Calculated properties

## ZrMo3N2 in Amm2
r2SCAN meta-GGA results
theoretical density: 8.567 g/cm³
⟨d_NN⟩: 2.049 angstrom
lattice constant a: 3.054 angstrom
b: 7.019 angstrom
lattice constant c: 7.361 angstrom
average distance from the Mo site to its 3 nearest neighbors: 2.089 angstrom

## AlB2N3 in Imm2, +2% biaxial strain in the (010) plane, other dimensions held
DFT (PBEsol) results
theoretical E_g: 2.97 eV

## Bi2 Mg4 Na1 Sb1 in P4/mmm
SevenNet-l3i5 (machine-learned potential) results
remark: without LO-TO splitting
ω_max(Γ): 208 cm^-1

## CS2 in R-3c
rVV10 results
V/N: 25.2 A^3/atom

## N6 Ta3 Ti2 Zr1 in P4/mmm
DFT (PBEsol) results
enthalpy of formation: -1.50 eV/atom

## Cd1 S6 Zn5 in P4̄m2
DD-r2SCANH results
theoretical E_g: 3.56 eV

## I1 Li2 O6 Y1 in R3̄, under 12 GPa pressure
r2SCAN meta-GGA results
lowest zone-center optical phonon frequency (negative if imaginary): 172.2 cm^-1
mean high-frequency relative permittivity: 3.418
directionally averaged long-wavelength refractive index: 1.849
optical birefringence (extraordinary minus ordinary): 0.025

## Co1 Mo1 Nb1 Ti1 in F4̄3m
HSE06 hybrid DFT results
bulk elastic modulus: 179 GPa

## Ag1 Al2 Zr1 in P4/mmm
MS-PBEl results
V/N: 17.7 A^3/atom

## Mg2ZnCdTi2O8 in Imm2
DFT (PBEsol) results
directionally averaged hole effective mass (harmonic mean): 0.910 m0
Voigt–Reuss–Hill shear modulus: 58.14 GPa
Young's modulus E in the Hill approximation: 155.0 GPa
Voigt-Reuss-Hill Poisson ratio ν_VRH: 0.334
longitudinal sound velocity v_l (polycrystalline): 6.981 km s⁻¹

## Cu3 Nb1 Ru3 Ta2 Ti3 in Cmm2
r2SCAN+rVV10 results
theoretical E_g: 0.00 eV

## Bi1 La1 Rb2 S1 Te3 in Pm
PET-OMAD-S (machine-learned potential) results
bulk elastic modulus: 26 GPa